Computed values

## AuCu₅Y₈Zn₂ (space group I4/mmm, #139)
HSE06 results
remark: doubtful: it includes the strain energy of another functional's geometry
energy of mixing from Y4Au3Zn and Y4Cu3Zn in the P4/mmm structure: -1.239 meV/atom